Computed values

DFT (r2SCAN) run on Ni3Au2CuSn6 [P-31m] finished: lattice constant a = 7.088 Å, lattice constant c = 5.238 Å, density = 9.807 g/cm³, mean distance to the nearest neighbour = 2.596 Å, shortest distance between two atoms = 2.581 Å
DFT (PBEsol) run on ordered Hg0.6Zn0.4Te [Imm2], (100) slab, 8.9 Å film finished: ionization potential = 5.0 eV
RS-DDH run on Mg4Zn4S5Se3 [P3m1] finished: theoretical widest gap near the Fermi level = 3.216 eV, theoretical gap between filled and empty levels = 3.216 eV
hybrid DFT (HSE06) run on ScCu9In2 [C2/m], neutral Cu-on-In antisite, 36-atom cell, from the pure elements (remark: doubtful: it includes the strain energy of another functional's geometry) finished: formation energy = 0.4 eV
hybrid DFT (HSE06) run on Sr3In2As4 [C2/m] finished: theoretical band gap = 0.8 eV
SevenNet-l3i5 (machine-learned potential) run on Ru2CoNi2Al5 [P4/mmm] finished: lowest optical phonon at the zone centre (negative if imaginary) = 67.21 cm⁻¹
DFT (PBEsol) run on BaAg5Ga2 [Immm] finished: formation energy = -0.2 eV/atom
hybrid DFT (HSE06) run on orthorhombic GdVO3, (100) slab, 11.2 Å film (remark: not the ground state) finished: ionization potential = 4.4 eV